First-principles data

Crystal	Method	Remark	Result
the gas-phase reaction SiI3OCH3 → SiHI3 + HCHO	optB88-vdW//PBE0-D3(BJ)	the same calculation in ωB97M-V missed its lab check on main-group barriers	one-step enthalpy of activation, 298 K 294.0 kJ mol⁻¹
the gas-phase reaction Pt(CH2CHCH2)2 → PtH(CH2CHCH2) + CH2CCH2	PBE0-D3(BJ)	the same calculation in ωB97M-V missed its lab check on main-group barriers; the saddle lies below the separated products; a bond opens before this saddle, over an unknown barrier	one-step enthalpy of activation, 298 K 129.6 kJ mol⁻¹; one-step entropy of activation (298 K, 1 bar) 18 J/(mol K)